formula & space group & system & theory & remark & result \\
\hline
Ac$_{2}$Au$_{2}$Pb & P4/mbm & - & RPBE & - & H adsorption energy (RPBE) -0.207 eV; energy of adsorption of CO (GGA-RPBE) -0.48 eV; H adsorption energy minus CO adsorption energy (RPBE) 0.28 eV \\
Ag$_{4}$Ga(121) surface & I4/m & - & RPBE & relaxed again to a volume 10% larger than its try's & H adsorption energy (RPBE) 0.23 eV; energy of adsorption of OH (GGA-RPBE) 0.33 eV; H adsorption energy minus OH adsorption energy (RPBE) -0.10 eV \\
ZrMoN(001) surface & P4/nmm & - & RPBE & - & H adsorption energy (RPBE) 0.60 eV; energy of adsorption of OH (GGA-RPBE) -0.53 eV; H adsorption energy minus OH adsorption energy (RPBE) 1.13 eV \\
Tb3Cu4Ge4 & Immm & (121) surface & RPBE & - & H adsorption energy (RPBE) -0.323 eV \\
Ca$_{2}$Co$_{2}$Br(0001) surface & P6$_{3}$/mmc & - & RPBE & - & H adsorption energy (RPBE) -0.24 eV; S adsorption energy (RPBE) -1.326 eV; RPBE adsorption energy of H relative to that of S 1.08 eV \\
YGe$_{3}$ & Cmcm & - & RPBE & - & H adsorption energy (RPBE) -0.08 eV \\
B2 FeRh & Pm-3m & (110) surface & RPBE & - & H adsorption energy (RPBE) -0.39 eV; energy of adsorption of OH (GGA-RPBE) -0.20 eV; H adsorption energy minus OH adsorption energy (RPBE) -0.20 eV \\
AgGa$_{2}$(101) surface & P4/mmm & - & RPBE & relaxed again to a volume 12% larger than its try's & H adsorption energy (RPBE) 0.48 eV; energy of adsorption of OH (GGA-RPBE) 0.14 eV; H adsorption energy minus OH adsorption energy (RPBE) 0.34 eV \\